DFT results

| Compound | Symmetry | Case | Theory | Remark | Result |
|---|---|---|---|---|---|
| CoPdTi2 | No. 6 | - | vdW-DF-cx | - | theoretical bandgap energy 0.00 eV |
| Pd4Ag3Sn2 | No. 12 | lattice fixed to that of Pd4Cu3Sn2 | GGA-PBEsol | doubtful | DOS near E_F (about ±0.2 eV) 0.250 states/eV per atom |
| Hg3ZnS2Se2 | Cmm2 | - | r²SCAN | - | strong-absorption edge at α = 10 × 10⁴ cm⁻¹ 1.931 eV; spectral reflectance at 589 nm 28.55 %; 589 nm refractive index 3.174; 193 nm refractive index 2.026; optical constant k at λ = 193 nm 1.399 |
| YCu4Al2 | I4/mmm | - | GAM | - | DOS near E_F (about ±0.2 eV) 0.375 states/eV per atom |
| Pt8Al | No. 139 | -1% [001] uniaxial strain | GFN1-xTB (tight binding) | - | volume 16.5 Å³/atom |
| Zr3STe5 | No. 156 | - | HSE06+D3(BJ) | doubtful: it includes the strain energy of another functional's geometry | formation enthalpy -1.16 eV atom⁻¹ |
| Hf3Si4C7 | No. 160 | - | r²SCAN | - | volume 12.7 Å³/atom |
| Fe3Ir13 | No. 38 | - | r2SCAN+rVV10 | - | net magnetic moment μ 0.63 μB per atom |
| MgInGaSiO6 | No. 146 | - | HSE | - | volume 9.8 Å³/atom |
| Li2HgSiSe4 | No. 31 | - | GGA-PBEsol | - | formation enthalpy -0.71 eV atom⁻¹ |
| O | No. 67 | - | r2SCAN+D3(BJ) | - | volume 11.8 Å³/atom |
| La6Al2O | No. 225 | - | GGA-PBEsol | - | DOS near E_F (about ±0.2 eV) 1.014 states/eV per atom |
| r-BN | R3m | at 1.5 GPa | LDA | - | electron effective mass m* 0.48 m_e |
| U2SbN2 | No. 164 | - | HSE | - | DOS near E_F (about ±0.2 eV) 0.445 states/eV per atom; spin polarisation of the electronic states near the Fermi level 70.84 %; maximum site-projected spin moment 1.409 μB |
| KLiTlBi | R3m | - | PBEsol+D3(BJ) | doubtful: it relaxed to a cell whose proportions differ from the given one's by over 8% | C44 13.16 GPa; VRH Poisson's ratio 0.304; longitudinal wave speed c_L in a polycrystal 2.323 km/s; transverse wave speed c_T in a polycrystalline solid 1.234 km/s; elastic-constant Debye temperature T_D 132.3 K |
| Pb4Cu4TeSSe4 | No. 2 | ε_biax = +2.4% in the (100) plane, all other strains zero | vdW-DF3-opt2 | doubtful: the gap is so narrow that the bands may be crossed or inverted | theoretical bandgap energy 0.04 eV |